Simulation summary

Calculations on a C₃≡Si• defect near the nitrided SiO2/4H-SiC interface on the (0001) and (000-1) faces (0.7 Å into the 4H-SiC from interface 1, the Si face, (0001), of 4H-SiC against nitrided SiO2, total charge 0, reaction: Si-F + H2O → Si-OH + HF) with DFT (r2SCAN) (remark: one path at one site in one model; an end point may not be fully relaxed; the path dips below its start; not checked against measurements) yield a forward barrier height of 1.25 eV and a ΔE_rxn of -0.27 eV.